Simulation summary

DFT-r2SCAN gives hexagonal ordered UGa1.5Al0.5 (P-6m2) a chroma of 3, a lightness index L* of 77, a colour coordinate a* of 2, a CIE 1976 colour parameter b* of 3, a minimum ħω_p over polarizations of 1.98 eV and a principal plasma energy ratio ħω_p,mid/ħω_p,max of 0.73.